According to PBEsol+DMFT, L12 TiIr₃ has a largest lasting moment of a d shell in the paramagnet of 0.046 μB, a largest instantaneous moment of a d shell of 1.565 μB and a mass enhancement of the quasiparticles of 1.015.
According to HSE06, MgZrIrGa (F4̄3m, cubic) (remark: without LO-TO splitting) has a top optical phonon of 317 cm⁻¹.
According to r2SCAN, Pb4CdSTe4 (R-3m) (-0.8% biaxial strain in the (0001) plane) (remark: without LO-TO splitting) has a top optical phonon of 191 cm⁻¹.
At the PBEsol level, RbCdInBr₆ (P312, trigonal) (constrained to the RbCdInCl₆ lattice) shows a lowest optical phonon at the zone centre (negative if imaginary) of 22.76 cm⁻¹, a mean electronic relative permittivity of 3.642, a long-wavelength refractive index (mean over directions) of 1.908 and a birefringence (extraordinary less ordinary index) of -0.132.
According to HSE06, Ti₃VIn₂ (P4/mmm, tetragonal) (at a pressure of 10 GPa) has a volume of 16.3 Å³ per atom.
At the RS-DDH level, CaV2O6 (C2/m) (-1.5% biaxial strain in the (001) plane) shows a calculated band gap of 5.41 eV.
According to PBEsol, Mn₄Pd₄BiSb₃ (P4̄3m, cubic) (remark: without LO-TO splitting) has a top optical phonon of 209 cm⁻¹.
At the HSE06 level, PbS2 (Fd-3m) (on the lattice of SnS2) (remark: without LO-TO splitting) shows a top optical phonon of 305 cm⁻¹.
At the HSE06 level, Mg₈Cu₂AlZn (P422, tetragonal) shows a calculated band gap of 0.00 eV.
According to SCAN, ScNi₄Ga (F4̄3m, cubic) has a volume of 12.4 Å³ per atom.
At the PBEsol level, Sr2BiBr (R-3m) shows a volume of 36.3 Å³ per atom.
According to HSE06, cubic Na₃Sb (ε_biax = +2.25% in the (001) plane, all other strains zero) has a calculated band gap of 0.93 eV. When unstrained Na3Sb (α, P63/mmc) is measured, the band gap is 1.1 eV.
At the HSE06 level, Sr₃CaRuN₄ (P1, triclinic) shows a calculated band gap of 0.58 eV.
According to r2SCAN, Ti2C (P42/mnm) has a resistivity from phonons at 300 K (in the basal plane) of 31.06 μΩ cm, a resistivity from phonons at 300 K (along c) of 20.42 μΩ cm, an electron-phonon coupling constant λ of 0.381 and an electrons' mean free path at 300 K of 4.600 nm.
According to MACE-MPA-0 (machine-learned potential), ordered AuSn₀.₅Ge₀.₅As (P1, triclinic) has an energy of formation of -0.05 eV per atom.
At the r2SCAN level, CsK₂Sb (Fm3̄m, cubic) (-2% biaxial strain parallel to (001)) shows a volume of 39.5 Å³ per atom.
At the G0W0+BSE level, NaHgBiF₆ (P3, trigonal) shows a binding energy of the lowest direct exciton of 1.555 eV, an energy of the lowest bright exciton of 5.545 eV and a refractive index at 589 nm with excitons of 1.745.
According to PET-OMat-S (machine-learned potential), La₂PtAu (P4/mmm, tetragonal) (remark: without LO-TO splitting) has a top optical phonon of 123 cm⁻¹.
At the MACE-MPA-0 (machine-learned potential) level, Mg₆RhIn₂ (P6̄2m, hexagonal) shows a shear modulus (Hill average) of 20.72 GPa, a Young's modulus (Hill average) of 53.64 GPa, an elastic constant C11 of 84.74 GPa, an elastic constant C12 of 32.91 GPa, an elastic constant C13 of 28.13 GPa and an elastic constant C33 of 54.11 GPa.
At the HSE06 level, BaAl₂O₄ (P6₃22, hexagonal) shows a calculated band gap of 5.61 eV. Experiment gives BaAl2O4 (P63) a band gap of 5.8 eV (approximate).
According to rVV10, ZrMoS₄ (Cm, monoclinic) has a volume of 20.3 Å³ per atom.
At the HSE06 level, ordered Mg₀.₂₅Cd₀.₇₅O (P4̄3m, cubic) (remark: without LO-TO splitting) shows a top optical phonon of 506 cm⁻¹.
At the r2SCAN level, CuScS₂ (I4̄2d, tetragonal) ([001], [110] shear strain component = +3.38%) shows a lowest optical phonon at the zone centre (negative if imaginary) of 65.74 cm⁻¹, a mean electronic relative permittivity of 7.568 and a long-wavelength refractive index (mean over directions) of 2.751.
At the PBEsol level, GeSi7 (I-42m) shows a volume of 20.3 Å³ per atom.
According to PET-OMat-S (machine-learned potential), HfZnAl₂ (P4/mmm, tetragonal) has a volume of 16.7 Å³ per atom.
At the HSE06 level, Na₂MoO₂Se₂ (C2/c, monoclinic) (remark: doubtful: it relaxed to a cell whose proportions differ from the given one's by over 8%) shows a mean electron mass of 1.43 electron masses.
At the r2SCAN level, Ga₂Al₄N₅P (P3m1, trigonal) (+1.5% biaxial strain parallel to (112̄0)) shows a lattice constant a of 3.262 Å, a lattice constant c of 16.21 Å, a density of 3.920 g/cm³, a mean distance to the nearest neighbour of 1.950 Å, a shortest distance from N to its first shell of neighbours of 1.904 Å and a longest distance from N to its first shell of neighbours of 1.991 Å.
At the r2SCAN level, BaZrPt (P4/nmm, tetragonal) shows a density of states within about 0.2 eV of the Fermi level of 0.957 states/eV per atom, a Drude plasma energy (mean over directions) of 3.675 eV, a Drude plasma energy (in the basal plane) of 4.028 eV, a Drude plasma energy (along c) of 2.839 eV, a resistivity times mean free path, ρλ (mean over directions) of 15.34 10⁻¹⁶ Ω m² and a resistivity times mean free path, ρλ (in the basal plane) of 12.87 10⁻¹⁶ Ω m².
At the LDA level, NbTa₂ (Fd3̄m, cubic) shows a density of states within about 0.4 eV of the Fermi level of 1.135 states/eV per atom.
According to LDA, AsVO₄ (I4₁/amd, tetragonal) has a hole mass (harmonic mean over directions) of 0.500 m_e.
According to PET-OMAD-S (machine-learned potential), Zr₅MoC₂N₄ (P6̄m2, hexagonal) has a shear modulus (Hill average) of 130.2 GPa, a Young's modulus (Hill average) of 329.2 GPa, an elastic constant C11 of 417.8 GPa, an elastic constant C12 of 141.8 GPa, an elastic constant C13 of 130.2 GPa and an elastic constant C33 of 450.1 GPa.
According to evGW+BSE, SiH3Br (Cmc21) has a binding energy of the lowest direct exciton of 1.668 eV, an energy of the lowest bright exciton of 7.240 eV and a refractive index at 589 nm with excitons of 1.616.